## gas-phase reaction GaHEt2 → GaHEt + Et
a collision-limit estimate on PBE0-D3(BJ) results
remark: not checked against measurements
log10 of the upper limit to the high-pressure-limit rate constant (s⁻¹) at 200 °C: -11.2
log10 of the upper limit to the high-pressure-limit rate constant (s⁻¹) at 300 °C: -5.8
log10 of the upper limit to the high-pressure-limit rate constant (s⁻¹) at 400 °C: -1.9

## Rh in Fm-3m, in shear on (111) along [1-10], other stresses relaxed
r2SCAN meta-GGA results
true shear stress at a shear strain of 1.4%: 2.02 GPa
true shear stress at a shear strain of 3.5%: 4.96 GPa
true shear stress at a shear strain of 7%: 9.36 GPa
true shear stress at a shear strain of 10.5%: 12.7 GPa
true shear stress at a shear strain of 12.2%: 13.7 GPa
true shear stress at a shear strain of 14%: 14.1 GPa